DFT results

r²SCAN+U gives Ni2MnRhO6 (space group R3) a mean atomic volume of 9.8 Å³/atom.

r²SCAN+rVV10 gives Ge2SiSe4 (space group No. 14) an average Ge Bader charge of 0.73 e, an average Si Bader charge of 2.22 e and an average Se Bader charge of -0.92 e.

r²SCAN predicts that Zn6TiMg (space group No. 123) has an interband contribution to ε_2 at 3 eV of 25 and an interband contribution to ε_2 at 5 eV of 5.0.

r²SCAN+rVV10 predicts that PtC10N2H10Cl4 (space group No. 12) has an electron band mass of 3.40 m_0.

r²SCAN+U predicts that WGaBa2O6 (space group No. 166) has a magnetic polarization J of 0.085 T.

r²SCAN gives Sn4Pd8Sc3Y (space group No. 166) a mean Bader atomic volume of yttrium of 14.5 Å³, a mean Bader atomic volume of scandium of 10.5 Å³, a mean Bader atomic volume of palladium of 20.3 Å³ and a mean Bader atomic volume of tin of 20.0 Å³.

r²SCAN gives InZn5Pt6 (space group No. 71) a L* of 79, an a* of 0.00, a yellowness (b*) of 5 and a C* of 5.

r²SCAN predicts that BaBPO5 (space group No. 154) has an ab-plane effective electron mass of 0.49 m_0 and an effective electron mass in the c direction of 0.52 m_0.

r²SCAN shifted to the HSE06 gap predicts that Nb2Te3O11 (space group No. 18) has a zero-frequency electronic refractive index of 2.09, an optical permittivity ε_opt of 4.37, an index of refraction at 589 nm of 2.16, a birefringence Δn at long wavelengths of 0.077, a birefringence value (Δn) at λ = 589 nm of 0.088 and a ν_d of 23.

HSE06 gives Mn2TiP12 (space group No. 15) a theoretical E_g of 0.54 eV.

r²SCAN shifted to the HSE06 gap + SOC predicts that ThPoO (space group No. 129) has a theoretical absorption onset relative to the band gap of 0.14 eV, an E_onset (direct absorption, α = 10/μm) of 2.11 eV, an absorption coefficient at 589 nm from direct transitions of 9.9 per μm and a theoretical maximum power conversion efficiency of a 0.5 μm thick solar cell from direct absorption of 12.4 %.

r²SCAN+rVV10 gives CaSnP (space group P4/nmm) a hyperbolic window width of 0.49 eV and a mean imaginary dielectric constant ε₂ due to interband transitions at wavelengths of 800 to 2500 nm of 5.9.

r²SCAN+rVV10 gives Rb2GeS3 (space group C2/m) an energy offset between the first and second valence bands of 0.00 eV.

r²SCAN gives GaNi9Zr2 (space group No. 123) a Fermi-level density of states of 0.40 per eV per atom.

r²SCAN+rVV10 predicts that C3H6LiO7P (space group No. 2) has an electron band mass of 3.40 m_0.

r²SCAN predicts that La12Ir6Sn (space group Im-3) has an average La Bader charge of 1.10 e, an average Ir Bader charge of -1.77 e and an average Sn Bader charge of -1.97 e.

r²SCAN predicts that VWMn2 (space group P4/mmm) has a V spin moment magnitude (with SOC) of 1.80 μ_B, a W spin moment magnitude (with SOC) of 0.60 μ_B, a Mn spin moment magnitude (with SOC) of 2.41 μ_B and a net spin moment μ_S from a spin-orbit calculation of 1.75 μB per formula unit.

r²SCAN predicts that ordered ZrTiGe0.5Si0.5 (space group No. 99) has an interband contribution to ε_2 at 3 eV of 18 and an interband contribution to ε_2 at 5 eV of 7.6.

r²SCAN gives Ga4PdLa5 (space group No. 123) an elastic constant C11 of 86.6 GPa, an elastic constant C12 of 46.5 GPa, an elastic constant C13 of 45.8 GPa, an elastic constant C33 of 78.2 GPa, an elastic constant C44 of 20.4 GPa and an elastic constant C66 of 39.3 GPa.

r²SCAN+rVV10 gives LaLiNa2Cl6 (space group No. 146) an electron density-of-states effective mass of 46 m_0, a N_c at 300 K of 7.9e+21 cm^-3, a gap to the next-higher conduction band of 0.04 eV, a hole effective mass of 8.6 m_0, a hole density-of-states effective mass of 14 m_0 and a valence band effective density of states N_v at 300 K of 1.3e+21 cm^-3.

r²SCAN predicts that low tridymite (SiO2) (space group No. 9) has an energy offset between the first and second valence bands of 0.00 eV.

r²SCAN predicts that Y3O4Cl (space group Cmcm) has a dE_g/dP of 21.8 meV/GPa, a theoretical band-gap deformation potential dE_g/d ln V of -2.42 eV, a theoretical change in the smallest direct energy gap per unit volumetric strain of -2.42 eV and a bulk modulus of 111 GPa.

r²SCAN + SOC gives GaCo2Ti3 (space group No. 123) a spin contribution to the magnetization of 0.39 T.

r²SCAN+rVV10 predicts that the 155Gd Mössbauer spectrum of AgGdSrTe2Se (space group No. 63) has a gadolinium isomer shift δ_IS (rel. to source in SmPd3 matrix) of 0.57 mm/s, a quadrupolar coupling constant at the Gd nucleus of -1.38 mm/s, a zz component of the Gd electric-field-gradient tensor in its principal axis system of -3.14 ×10²¹ V/m² and a quadrupole asymmetry parameter for gadolinium of 0.87.